Simulation summary

| Crystal | Functional | Activation barrier from the adsorbed reactant [eV] |
|---|---|---|
| elementary step CH3CNHCH2* + * → CH3CNHCH* + H* on Ru(10-15) | RPBE//rev-vdW-DF2 | 0.82 |